Simulation summary

formula, case, functional, remark, result
amorphous Ga2O3, "O atom (bonded to 3 Ga at 1.87 to 1.95 Å), defect-free, quenched sample 7", r2SCAN with semicore states, such values missed their lab check; a learned potential made the glass, nuclear quadrupole coupling constant C_Q of ¹⁷O 5.45 MHz
Ga-Zn-O in the amorphous phase (Ga:Zn at. ratio 1:2), "O atom (bonded to 2 Ga and 1 Zn; 4.00 Å from the defect) at an O vacancy (charge 0; the missing O was bonded to 2 Ga and 1 Zn; nearest metals Zn at 1.5 Å, Ga at 1.9 Å, Ga at 2.4 Å, Ga at 2.9 Å and Zn at 3.2 Å)", r²SCAN, such values missed their lab check; a learned potential made the glass; includes a lasting rearrangement of the glass, nuclear quadrupole coupling constant C_Q of ¹⁷O 5.12 MHz; quadrupole asymmetry parameter η 0.51
amorphous 2:3:1 indium-gallium-zinc oxide, "O atom (bonded to 2 In and 1 Ga; 3.47 Å from the defect) at interstitial H (charge +1; as a hydroxyl; nearest metals Ga at 2.4 Å, In at 2.5 Å, Ga at 2.5 Å, Ga at 2.8 Å and Ga at 3.0 Å)", HSE06 on r2SCAN geometries, such values missed their lab check; a learned potential made the glass; includes a lasting rearrangement of the glass, nuclear quadrupole coupling constant C_Q of ¹⁷O 2.64 MHz
amorphous In-Ga-Zn oxide (In:Ga:Zn = 1:2:1), "O atom (bonded to 2 In and 1 Ga at 1.87 to 2.10 Å), defect-free, quenched sample 5", LAK on r2SCAN geometries, such values missed their lab check; a learned potential made the glass, nuclear quadrupole coupling constant C_Q of ¹⁷O 5.14 MHz
In-Ga-O in the amorphous phase (In:Ga at. ratio 1:2), "O atom (bonded to 2 In and 1 Ga; 2.97 Å from the defect) at interstitial H (charge -1; as H on metal; nearest metals Ga at 1.7 Å, In at 2.1 Å, Ga at 2.5 Å, Ga at 3.1 Å and Ga at 3.4 Å)", LAK on r2SCAN geometries, such values missed their lab check; a learned potential made the glass; usually not the lowest form at this charge, nuclear quadrupole coupling constant C_Q of ¹⁷O 5.47 MHz
Ga-Zn-O in the amorphous phase (Ga:Zn at. ratio 5:1), "O atom (bonded to 3 Ga and 1 Zn at 1.88 to 2.07 Å), defect-free, melt-quenched sample 5", LAK on r2SCAN geometries, such values missed their lab check; a learned potential made the glass, nuclear quadrupole coupling constant C_Q of ¹⁷O 2.18 MHz
amorphous 3:2:1 indium-gallium-zinc oxide, "O atom (bonded to 1 In, 1 Ga and 1 Zn; to 2 In, 1 Ga and 1 Zn without the defect; 3.78 Å from the defect) at an O vacancy (charge 0; the missing O was bonded to 3 In and 1 Zn; nearest metals In at 1.9 Å, Zn at 1.9 Å, In at 2.1 Å, In at 3.2 Å and Zn at 3.5 Å)", HSE06 on r2SCAN geometries, such values missed their lab check; a learned potential made the glass; it may ionize in a larger cell, nuclear quadrupole coupling constant C_Q of ¹⁷O 4.59 MHz
In-Ga-O in the amorphous phase (In:Ga at. ratio 2:1), "O atom (bonded to 2 In and 2 Ga; 3.35 Å from the defect) at an O vacancy holding one H (charge +1; as H on metal; the missing O was bonded to 4 In; nearest metals In at 2.2 Å, In at 2.2 Å, In at 2.4 Å, In at 2.6 Å and In at 3.6 Å)", LAK on r2SCAN geometries, "such values missed their lab check; a learned potential made the glass; the sign means little, as η is near 1", nuclear quadrupole coupling constant C_Q of ¹⁷O 2.94 MHz
amorphous In₂O₃, "O atom (bonded to 3 In; to 4 In without the defect; 3.10 Å from the defect) at interstitial H (charge -1; as H on metal; nearest metals In at 2.0 Å, In at 2.1 Å, In at 2.4 Å, In at 2.8 Å and In at 3.3 Å)", HSE06 on r2SCAN geometries, such values missed their lab check; a learned potential made the glass; usually not the lowest form at this charge, nuclear quadrupole coupling constant C_Q of ¹⁷O 5.20 MHz
amorphous 1:3:2 indium-gallium-zinc oxide, "O atom (bonded to 2 Ga and 1 Zn; 3.92 Å from the defect) at interstitial H (charge -1; as H on metal; nearest metals Zn at 1.7 Å, Zn at 1.7 Å, Ga at 2.6 Å, Ga at 3.0 Å and Zn at 3.6 Å)", HSE06 on r2SCAN geometries, such values missed their lab check; a learned potential made the glass; usually not the lowest form at this charge, nuclear quadrupole coupling constant C_Q of ¹⁷O 5.62 MHz
amorphous 1:3:6 indium-gallium-zinc oxide, "O atom (bonded to 1 Ga and 2 Zn at 1.83 to 2.02 Å), defect-free, melt-quenched sample 6", r2SCAN with semicore states, such values missed their lab check; a learned potential made the glass, nuclear quadrupole coupling constant C_Q of ¹⁷O 4.98 MHz
amorphous In-Ga-Zn oxide (In:Ga:Zn = 2:1:2), "O atom (bonded to 1 In, 1 Ga and 2 Zn; 3.02 Å from the defect) at an O vacancy (charge 0; the missing O was bonded to 2 In and 1 Ga; nearest metals In at 1.5 Å, In at 2.0 Å, Ga at 2.1 Å, Ga at 3.2 Å and Zn at 3.4 Å)", LAK on r2SCAN geometries, such values missed their lab check; a learned potential made the glass, nuclear quadrupole coupling constant C_Q of ¹⁷O 1.54 MHz
amorphous In-Ga-Zn oxide (In:Ga:Zn = 1:1:2), "O atom (bonded to 2 In and 1 Ga; 2.85 Å from the defect) at an O vacancy with one H 3.4 Å away (charge -1; as H on metal; the missing O was bonded to 1 Ga and 3 Zn; the metals nearest to the vacant site are Zn at 1.5 Å, Ga at 1.6 Å, Zn at 2.8 Å, Zn at 3.3 Å and Zn at 3.4 Å)", LAK on r2SCAN geometries, "such values missed their lab check; a learned potential made the glass; metals trap two of the electrons, and in HSE06 such forms are almost never as stable as charge +1", nuclear quadrupole coupling constant C_Q of ¹⁷O 4.44 MHz
Ga-Zn-O in the amorphous phase (Ga:Zn at. ratio 2:1), "O atom (bonded to 3 Ga; 2.53 Å from the defect) at interstitial H (charge -1; as a hydroxyl; nearest metals Ga at 2.4 Å, Ga at 2.4 Å, Ga at 2.6 Å, Ga at 2.9 Å and Ga at 3.0 Å)", LAK on r2SCAN geometries, such values missed their lab check; a learned potential made the glass; metals trap two of the electrons; includes a lasting rearrangement of the glass, nuclear quadrupole coupling constant C_Q of ¹⁷O 5.41 MHz
amorphous 4:1:1 indium-gallium-zinc oxide, "O atom (bonded to 4 In at 2.11 to 2.53 Å), defect-free, melt-quenched sample 7", LAK on r2SCAN geometries, such values missed their lab check; a learned potential made the glass, nuclear quadrupole coupling constant C_Q of ¹⁷O 2.57 MHz
In-Ga-O in the amorphous phase (In:Ga at. ratio 3:1), "O atom (bonded to 2 In and 1 Ga; 2.84 Å from the defect) at an O vacancy (charge 0; the missing O was bonded to 2 In and 2 Ga; nearest metals Ga at 1.7 Å, In at 2.3 Å, Ga at 2.4 Å, In at 2.5 Å and Ga at 3.5 Å)", r²SCAN, such values missed their lab check; a learned potential made the glass; the structure isn't a minimum in HSE06; it may ionize in a larger cell, nuclear quadrupole coupling constant C_Q of ¹⁷O 5.66 MHz; quadrupole asymmetry parameter η 0.32
amorphous 1:4:1 indium-gallium-zinc oxide, "O atom (bonded to 1 In, 1 Ga and 1 Zn; 3.07 Å from the defect) at an O vacancy holding one H (charge +1; as H on metal; the missing O was bonded to 1 In, 1 Ga and 1 Zn; nearest metals Ga at 1.9 Å, In at 2.1 Å, Zn at 2.2 Å, Ga at 3.5 Å and Zn at 3.6 Å)", HSE06 on r2SCAN geometries, such values missed their lab check; a learned potential made the glass, nuclear quadrupole coupling constant C_Q of ¹⁷O 6.13 MHz
amorphous In-Ga-Zn oxide (In:Ga:Zn = 10:1:1), "O atom (bonded to 3 In and 1 Ga at 1.90 to 2.29 Å), defect-free, quenched sample 5", r2SCAN with semicore states, such values missed their lab check; a learned potential made the glass, nuclear quadrupole coupling constant C_Q of ¹⁷O -1.62 MHz
amorphous In-Zn oxide (In:Zn = 5:1), "O atom (bonded to 3 In at 2.04 to 2.28 Å), defect-free, quenched sample 6", LAK on r2SCAN geometries, such values missed their lab check; a learned potential made the glass, nuclear quadrupole coupling constant C_Q of ¹⁷O 4.56 MHz
Ga-Zn-O in the amorphous phase (Ga:Zn at. ratio 1:1), "O atom (bonded to 2 Ga and 2 Zn; 3.35 Å from the defect) at an O vacancy holding one H (charge +1; as H on metal; the missing O was bonded to 2 Ga and 1 Zn; nearest metals Ga at 1.6 Å, Ga at 2.0 Å, Zn at 2.5 Å, Zn at 3.1 Å and Zn at 3.3 Å)", LAK on r2SCAN geometries, such values missed their lab check; a learned potential made the glass, nuclear quadrupole coupling constant C_Q of ¹⁷O 3.68 MHz
In-Ga-O in the amorphous phase (In:Ga at. ratio 1:5), "O atom (bonded to 3 Ga; 3.74 Å from the defect) at an O vacancy with one H 2.8 Å away (charge -1; as H on metal; the missing O was bonded to 3 Ga; the metals nearest to the vacant site are Ga at 1.5 Å, Ga at 1.7 Å, Ga at 2.2 Å, Ga at 3.2 Å and Ga at 3.3 Å)", LAK on r2SCAN geometries, "such values missed their lab check; a learned potential made the glass; metals trap two of the electrons, and in HSE06 such forms are almost never as stable as charge +1; the sign means little, as η is near 1", nuclear quadrupole coupling constant C_Q of ¹⁷O -1.73 MHz
In-Zn-O in the amorphous phase (In:Zn at. ratio 2:1), "O atom (bonded to 4 In and 1 Zn; 2.33 Å from the defect) at an O vacancy holding one H (charge -1; as H on metal; the missing O was bonded to 3 In; nearest metals In at 1.7 Å, In at 2.3 Å, In at 2.5 Å, In at 3.0 Å and In at 3.0 Å)", LAK on r2SCAN geometries, "such values missed their lab check; a learned potential made the glass; the structure isn't a minimum in HSE06; it may ionize in a larger cell; metals trap two of the electrons, and in HSE06 such forms are almost never as stable as charge +1", nuclear quadrupole coupling constant C_Q of ¹⁷O -1.91 MHz
amorphous In-Zn oxide (In:Zn = 1:1), "O atom (bonded to 2 In and 2 Zn at 1.94 to 2.10 Å), defect-free, quenched sample 6", LAK on r2SCAN geometries, such values missed their lab check; a learned potential made the glass, nuclear quadrupole coupling constant C_Q of ¹⁷O -1.96 MHz
In-Ga-O in the amorphous phase (In:Ga at. ratio 1:1), "O atom (bonded to 2 In and 1 Ga; 3.06 Å from the defect) at an O vacancy (charge +2; the missing O was bonded to 3 Ga; nearest metals Ga at 2.0 Å, Ga at 2.2 Å, Ga at 2.3 Å, Ga at 3.2 Å and In at 3.5 Å)", LAK on r2SCAN geometries, such values missed their lab check; a learned potential made the glass, nuclear quadrupole coupling constant C_Q of ¹⁷O 4.06 MHz